Simulation summary

r2SCAN+rVV10 run on otherwise clean Si(001)-2×1 with one C atom at the nearest like top-layer site not bonded to the site, reaction PH2* → PH* + H* (decomposition of an adsorbed fragment; the group's H moves to a surface Si atom that is two bonds from its site) at the two atoms of one dimer (Si-PH2 and Si-H), 2.36 nm² cell (remark: this method missed its lab check on barriers; a bare dimer is flat rather than buckled in some state) finished: ΔE‡ = 0.90 eV, Ea,rev = 0.72 eV
r2SCAN+rVV10 run on otherwise hydrogen-covered silicon (110) surface, reaction CH3* + H* → CH4(g) (recombinative desorption) at two top atoms that face each other across a trough (Ge-CH3 and Ge-H), 1.25 nm² cell (remark: this method missed its lab check on barriers; a state with two lone dangling bonds may have a lower, spin-polarized form) finished: E_act, measured from the start of the reaction coordinate = 2.40 eV, reverse activation energy from the adsorbed products = 1.18 eV